{"compound": "reaction Ru(dmbd)(CO)3* → Ru(dmbd)(CO)2* + CO* on Ru(0001)", "system": "dmbd: 2,3-dimethylbutadiene", "method": "harmonic transition-state theory on optB88-vdW//rev-vdW-DF2", "remark": "the same calculation in rev-vdW-DF2 missed its lab check on barriers; a ligand is bound by another atom than usual", "log10(k1/s⁻¹), forward step, T = 200 °C": 9.4, "log10(k1/s⁻¹), forward step, T = 300 °C": 10.0, "log10(k1/s⁻¹), forward step, T = 400 °C": 10.4}
{"compound": "dissociation step *CCHCH(O)CCC → *CCCCHO + *CHC on the (110) facet of Mo", "method": "harmonic transition-state theory on rev-vdW-DF2", "remark": "this method missed its lab check on barriers", "log10(k1/s⁻¹), forward step, T = 200 °C": 9.2, "log10(k1/s⁻¹), forward step, T = 300 °C": 9.9, "log10(k1/s⁻¹), forward step, T = 400 °C": 10.4, "log10 of the backward rate constant in site⁻¹ s⁻¹ at 300 °C and unit coverages": 0.4}